DFT results

Formula	Space group	Theory	Energy of mixing from BaMg2S3 and BaMg2Se3 in the Immm structure [meV/atom]
BaMg2Se2S	Imm2	rMS-RPBEl	2.346